Computed values

Within r2SCAN ΔSCF on r2SCAN+rVV10 geometries, a surface Hf atom (bonded to 5 O and H, and to 2 C of the adsorbate; 0.8 Å below the adsorbate-free surface's top heavy atom) beside intact adsorbed ZnEt2 on bare, unpassivated (001) surface of the monoclinic polymorph of HfO2 (surface coverage 0.95 nm⁻²) (remark: its lab check passed, but had no case like this; the surface is metastable, as it has a lower form; less sure for a transition metal in a compound) is found to have a Hf 4f7/2 BE shift from the substrate signal of 0.11 eV, an initial-state Hf 4f7/2 chemical shift referenced to the substrate signal of 0.10 eV and a final-state relaxation term in BE(Hf 4f7/2) − BE(substrate Hf 4f7/2) of 0.01 eV.